Simulation summary

## BaSr(CO₃)₂ (space group No. 15)
r²SCAN results
rms displacement at 298 K (Ba, a): 0.101 Å
rms displacement at 298 K (Ba, b): 0.094 Å
rms displacement at 298 K (Ba, c): 0.102 Å
rms displacement at 298 K (Sr, a): 0.096 Å
rms displacement at 298 K (Sr, b): 0.091 Å
rms displacement at 298 K (Sr, c): 0.090 Å